At the optB88-vdW level, Ba2LaZrO6 [C2/m, No. 12] shows an average DOS within approximately ±0.2 eV of the Fermi level of 1.100 states/eV per atom.